DFT results

Compound  Case  Method  Remark  Result
Ruddlesden-Popper-type Sr4Ti3O10  (001) film clamped to the lattice of LaNiO3, space group Cmce  r²SCAN+rVV10  not checked against measurements; the Ruddlesden-Popper cell can't hold tilts that may lower it  fractional contribution of oxygen to the valence band edge 0.97; Ti character of the CBM 0.95
a Si dangling bond (backed by three Si) with added SH near the interface of Al2O3 on Si(001)  0.9 Å into the Si from interface 1, the upper (001) face of Si against Al2O3  r2SCAN  one site in one model; the site was built around H, so may be tight; a lower structure may be missing; the passivant also bonds to other atoms; not checked against measurements  dissociation energy into the defect plus a free SH radical (positive if bound), charge 0 conserved 1.77 eV; SH dissociation energy to the free SH radical, Fermi level at the valence-band edge of silicon 1.77 eV; SH binding energy vs. the free radical, positive when bound, E_F at Si mid-gap 1.77 eV; energy released on binding a free SH radical, Fermi level at the conduction band minimum of Si 1.39 eV